| Formula | Space group | Case | Functional | Remark | Result |
|---|---|---|---|---|---|
| Mo2TiS4Te2 | P3m1 | - | HLE17 | - | electronic density of states near the Fermi level (within about 0.2 eV) 0.493 states/eV per atom |
| V3Te4 | C2/m | strained +4.5% in shear between [100] and [010] | BEEF-vdW | - | electronic density of states near the Fermi level (within about 0.2 eV) 0.685 states/eV per atom; spin polarization around the Fermi energy 17.38 %; max. atomic spin moment ms 1.807 μ_B |
| HfZr4Zn | P4/mmm | +1.5% biaxial strain in the (100) plane | LAK | - | electronic density of states near the Fermi level (within about 0.2 eV) 1.162 states/eV per atom |
| Ca3Sr2Ba | P4/mmm | under biaxial strain of +2% in the (100) plane, other dimensions fixed | r2SCAN | - | electronic density of states near the Fermi level (within about 0.2 eV) 1.491 states/eV per atom; E_strained − E_unstrained 3.293 meV/atom; direction-averaged in-plane stress σip (positive for tension) 0.471 GPa |
| TiW3 | Immm | - | PBEsol | - | electronic density of states near the Fermi level (within about 0.2 eV) 0.727 states/eV per atom; mean Fermi speed 4.577 10⁵ m/s |
| InCoPd2 | P4/mmm | - | PBEsol | - | electronic density of states near the Fermi level (within about 0.2 eV) 1.188 states/eV per atom; mean Fermi speed 2.075 10⁵ m/s; spin polarization around the Fermi energy -82.50 %; VRH shear modulus G 57.60 GPa; Hill Young's modulus EH 154.9 GPa; elastic tensor component C11 198.8 GPa |
| PdSc2Si2 | C2/m | uniaxially strained by +1.2% along [001] | r2SCAN | doubtful: the average over energy may be far from the value at the Fermi level itself, and can even change the other way | electronic density of states near the Fermi level (within about 0.2 eV) 0.680 states/eV per atom |
| CuRuMoW | Pmm2 | - | vdW-DF-cx | - | electronic density of states near the Fermi level (within about 0.2 eV) 0.752 states/eV per atom; mean Fermi speed 3.956 10⁵ m/s |